Q: What does PET-OMat-S (machine-learned potential) give for an Au atom occupying an As lattice site in cadmium diarsenide (CdAs2) (I4122, no. 98) (1 in every 16 substituted)?
A: The ΔE_sub is 0.91 eV.